Computed values

2H-aluminum nitride, under biaxial strain of +3.6% in the (0001) plane, other dimensions fixed | DFT-r2SCAN | energy difference ΔE with respect to the unstrained lattice: 42.45 meV atom⁻¹ | direction-averaged in-plane stress σip (positive for tension): 16.82 GPa
aluminum tantalate in Cmc21, under biaxial strain of +1.5% in the (001) plane, other dimensions fixed | DFT-r2SCAN | energy difference ΔE with respect to the unstrained lattice: 6.939 meV atom⁻¹ | direction-averaged in-plane stress σip (positive for tension): 6.074 GPa